Computed values

Ni3Ge (Fm-3m, #225) by SevenNet-l3i5 (machine-learned potential) → average volume per atom 11.5 Å³ per atom
NaAuO2 (Cmcm) by PBEsol → average volume per atom 14.9 Å³ per atom
ScRu2GeSi (I4mm) by r2SCAN → average volume per atom 16.3 Å³ per atom
Pb7S5SeTe (R3m) by r2SCAN → average volume per atom 28.1 Å³ per atom